Calculated properties

Within ωB97M-V//ωB97X-D3(BJ), gaseous WOCl4(py) (name: tetrachlorooxo(pyridine)tungsten) is found to have a C 2p character of the vertically ionized orbital of 91 %, a Cl 3p character of the vertically ionized orbital of 6 % and a root-mean-square (RMS) radius of the orbital from which the electron is removed in vertical ionization of 2.0 angstrom.
gaseous ScCp2Br (name: bromobis(cyclopentadienyl)scandium) was studied in ωB97M-V//ωB97X-D3(BJ), where its C 2p character of the vertically ionized orbital equals 62 %, its Br 4p character of the vertically ionized orbital equals 34 % and its root-mean-square (RMS) radius of the orbital from which the electron is removed in vertical ionization equals 2.7 angstrom.